Calculated properties

Q: What does GGA-PBEsol give for 2D NbOI₂ (monolayer, NbOI₂ prototype) (at +4% biaxial strain, relaxed from a polar start) (remark: the same calculation in r2SCAN+rVV10 missed its lab check)?
A: The polar displacement of the metal atoms along the metal–oxygen chains is 0.210 Å.